Calculated properties

According to r2SCAN meta-GGA, Ge1 O5 Sn3 (P2_1) has a static permittivity of 26.
At the r²SCAN and r²SCAN+rVV10 level, Ag1 Ho1 Te2 (P-42_1m) shows a static permittivity of 18.
According to r2SCAN meta-GGA, InAlWO6 (P-31c) has a static permittivity of 22.
According to r²SCAN+rVV10 and HSE06, I1 Nb1 Se1 (R3m) has a static permittivity of 9.
At the r2SCAN meta-GGA level, Al1 B1 O4 Sr1 (Pccn) shows a static permittivity of 8.
According to r²SCAN+U and HSE06, Cs2CrF6 (Fm-3m) has a static permittivity of 5.
At the r²SCAN+U and PBEsol+U level, cobalt monogermanide (Pnma) shows a static permittivity of 45.
According to r2SCAN meta-GGA, Ba1 Ca2 In6 O12 (P-6) has a static permittivity of 16.
According to r2SCAN meta-GGA, SmBi2O4Br (P4/mmm) has a static permittivity of 26.
At the r2SCAN meta-GGA level, O6 Sr1 Te1 Zr1 (P-31c) shows a static permittivity of 11.
According to r2SCAN meta-GGA, In1 S4 Sc1 Zn1 (Imma) has a static permittivity of 14.
According to r2SCAN meta-GGA, tungsten dinitride (P6_422) has a static permittivity of 22.